[hybrid DFT (HSE06)] hexagonal GaN, defect pair of substitutional F on the N site and substitutional S on the N site, net magnetization 0 μB (q = +3), 1 μB (q = +2), metastable geometry for q = +3 (remark: one charge is never the lowest (negative U); the pair isn't bound at some charges; such values missed their lab check): reorganization energy in charge state +3, from the optimized geometry of charge state +2 = 1.46 eV
[DD-r²SCAN] alpha-Al₂O₃ in R-3c, substitutional Re on the Al site, total magnetic moment 1 μB for q = -3 and 0 μB for q = -4 (remark: one charge is never the lowest (negative U); an unsure charge correction): (3−/4−) thermodynamic transition level above the valence band edge = 8.25 eV, (3−/4−) thermodynamic transition level below the conduction band edge = 1.90 eV
[r²SCAN on HSE06 geometries] 4H-SiC in P6₃mc, defect pair of substitutional Al on the Si site and substitutional Mg on the Si site, 4H polytype, charge -1, spin 1, on the hexagonal site of Si and the quasi-cubic site of Si, about Cs symmetry, nucleus: Mg with 4 C at 2.06 to 2.15 Å, part of the defect, 2.13 Å from the atom with the most spin (remark: the isotropic part lacks core polarization): A_iso(²⁵Mg) = 3.27 MHz, ²⁵Mg axial hyperfine parameter b (A∥ = a + 2b) = 1.70 MHz
[harmonic transition-state theory on RPBE//rev-vdW-DF2] elementary step *N₂H₄ → 2 *NH₂ on Ir(211) in the presence of 9.1 preadsorbed NH species per nm², 1.09 nm² surface supercell (remark: the layer rearranges into a higher form than its reference, and a lower one may exist; the barrier may be too high, as the path starts above the reactants' lowest state; the saddle has no imaginary mode on a rigid slab; the barrier may be too low, as DFT didn't follow the whole path): log10 of the reverse rate constant in s⁻¹ at 300 °C, per site at unit coverages = -3.5
[HSE06 ΔSCF on r²SCAN+rVV10 geometries] bare monoclinic HfO2(-111), I atom (bonded to Hf of the surface; accepting an H bond from O) of reacted HI (split into I (on Hf) and H (on O)), coverage 0.76 per nm² (remark: not checked against measurements; other products may be lower): I 3d5/2 binding energy minus that of I bonded to H in gaseous HI = -3.40 eV
[r²SCAN molecular dynamics] initially bare cubic TaN(100), then modified (N replaced by 3 Cl: 5.2 per nm²), recoil ejection of Cl from the surface, 5.059 eV Cl recoil perpendicular to and away from the surface, outermost site, 4 Cl–Ta surface bonds, cell area 0.77 nm², 0 K, one run (remark: the fragment may still share charge with the slab where its flight was stopped): peak pull-back force F_max(Cl) = 1.87 eV/Å, vertical distance risen by Cl at the point of strongest force = 0.87 angstrom, angle between the flight direction and the surface normal as the Cl comes clear = 5 degrees, E∥ of Cl as it clears the surface = 0.01 eV, Ek(slab) when the Cl gets clear of the surface = 0.06 eV, greatest atomic displacement in the substrate at the instant the recoiling Cl escapes = 0.07 angstrom
[PBE0-D3(BJ)//ωB97X-D3(BJ)] reaction InF₃(g) + Si₂Cl₆(g) → In(SiCl₃)F₂(g) + SiCl₃F(g) (remark: not checked against measurements): singlet TS enthalpy relative to isolated reactants (T = 298 K) = 15.9 kJ mol⁻¹
[PBEsol ΔSCF on r²SCAN+rVV10 geometries] Br-terminated Si(100)-(2×1) (one Br per dimer atom), Cl atom (in Cl2MoO2; bonded to Mo; one of 2 alike) of reacted MoO2Cl2 (turned into BrCl2MoO2 (with Br from the slab, on Si)), 0.85 nm⁻² coverage (remark: its lab check passed, but had no case like this; other products may be lower; less sure, as electrons probably drifted into a level that the hole pulls down): Cl 2p3/2 binding energy (referenced to the vacuum level of the adsorbate-free surface, calibrated to one measured line) = 203.46 eV
[DFT (r2SCAN)] Cu in Fm-3m, (100) cleavage with Cr replacing Cu atoms at the fracture plane, chromium sheet concentration 3.92/nm², equivalent to 1 in every 4 primitive planar cells, neutral supercell, split at an interlayer distance of 1.79 Å and then relaxed, Cr on the exposed face: QTAIM atomic charge q(Cr) = 0.64 e, nearest Cr–Cu separation = 2.545 angstrom, height h_Cr above the highest host surface atom = 0.26 angstrom, local magnetic moment on Cr = 3.56 μB
[r²SCAN+rVV10] freestanding (111) film of cubic-phase CeO₂ (fluorite, space group Fm-3m) with a thickness of 6 cation layers, 1x2 cell, bare film, La-doped at 2 Ce sites with 1 O vacancy, cell area 102 Å², dopants in the 2nd cation layer (remark: this method missed its lab check): segregation energy E_seg relative to the centre of the film (negative if favourable) = -0.196 eV per La
[DFT (r2SCAN)] amorphous In-Ga-Zn oxide (In:Ga:Zn = 2:1:2), O atom (bonded to 2 In and 2 Zn; to 1 In and 2 Zn without the defect; 3.95 Å from the defect) at an O vacancy (charge 0; the missing O was bonded to 2 In and 1 Zn; nearest metals In at 1.9 Å, Zn at 2.3 Å, Zn at 2.6 Å, In at 2.7 Å and Zn at 3.2 Å) (remark: such values missed their lab check; a learned potential made the glass; it may ionize in a larger cell): ¹⁷O quadrupole coupling constant (C_Q) = 3.04 MHz, quadrupolar asymmetry parameter ηQ = 0.85
[r²SCAN ΔSCF on r²SCAN+rVV10 geometries] pristine RuAl(110), C atom (bonded to H and 2 C, and to Ru of the surface; one of 4 alike) of intact adsorbed (benzene)(1,3-cyclohexadiene)ruthenium, 1.00 nm⁻² coverage (remark: not checked against measurements; partly dissociated, with a bond stretched by over 18%; at best metastable, as a reacted form is lower): core-level C 1s binding-energy shift (relative to C bonded to H, 2 C and Ru in gaseous Ru(C6H6)(chd), a weighted mean over 8 such atoms, after adding the adsorbate-free surface's work function) = -1.19 eV, initial-state part of the C 1s shift (relative to C bonded to H, 2 C and Ru in gaseous Ru(C6H6)(chd), a weighted mean over 8 such atoms, after adding the adsorbate-free surface's work function) = 1.13 eV, final-state (screening) part of the C 1s shift (relative to C bonded to H, 2 C and Ru in gaseous Ru(C6H6)(chd), a weighted mean over 8 such atoms, after adding the adsorbate-free surface's work function) = -2.32 eV